## anatase HfO2 (space group I41/amd), Sc substituting for Hf, 1 in 10
TPSS results
total spin moment per cell: 1 μB
largest local spin magnetic moment μ_spin: 0.079 μB

## In3PAsSb (space group P3m1), S-on-As substitution (site 2 of 2), dopant: S, 25%
DFT (PBEsol) results
remark: doubtful
total spin moment per cell: 0.188 μB
largest local spin magnetic moment μ_spin: 0.043 μB

## W3MoS5Se3 (space group Cm), Bi substituting for Se (site 1 of 3), 1 in 6
DFT (PBE) results
remark: doubtful: the moment doesn't fit the electron count, so bands are partly filled on this k-mesh
total spin moment per cell: 0.749 μB
largest local spin magnetic moment μ_spin: 0.089 μB

## CuPt-ordered InGaAs2 (space group R3m), neutral As-on-In antisite, 28-atom cell
PBE+D3 results
remark: doubtful
total spin moment per cell: 0.241 μB
largest local spin magnetic moment μ_spin: 0.112 μB

## ferroelectric SnPS3, Al-on-Sn substitution (9-fold site), dopant: Al, 25%
rVV10 results
total spin moment per cell: 1 μB
largest local spin magnetic moment μ_spin: 0.250 μB

## CsCl-type CsI (space group Pm-3m), neutral I vacancy, 32 atoms per supercell
PW91 results
remark: doubtful
total spin moment per cell: 0.001 μB
largest local spin magnetic moment μ_spin: 0.000 μB

## Bi2Te2S, neutral Te antisite on the Bi site in a sheet, 35 atoms per supercell
DFT (PBE) results
remark: doubtful
total spin moment per cell: 0.500 μB
largest local spin magnetic moment μ_spin: 0.084 μB

## CaGa2P2 (space group P6_3/mmc), neutral H interstitial, 30 atoms per supercell
RPBE results
remark: doubtful
total spin moment per cell: 0.409 μB
largest local spin magnetic moment μ_spin: 0.030 μB

## ordered Sc0.6In0.4N (space group R-3m), neutral In vacancy, 30 atoms per supercell
DFT (PBEsol) results
remark: doubtful
total spin moment per cell: 0.018 μB
largest local spin magnetic moment μ_spin: 0.002 μB

## ordered Al0.5Ga0.5N (space group P-4m2), neutral Ga vacancy, 32 atoms per supercell
DFT (PBEsol) results
remark: doubtful: the cell, or its vacuum, may be too small for this result
total spin moment per cell: 1 μB
largest local spin magnetic moment μ_spin: 0.334 μB

## ReO3-type WO3, N-on-O substitution, dopant: N, 4.17%
DFT (PBE) results
total spin moment per cell: 1 μB
largest local spin magnetic moment μ_spin: 0.435 μB

## ordered MgS0.5Se0.5 (space group I-4m2), neutral interstitial Mg, 32 atoms per supercell
DFT (PBE) results
remark: doubtful
total spin moment per cell: 0.444 μB
largest local spin magnetic moment μ_spin: 0.005 μB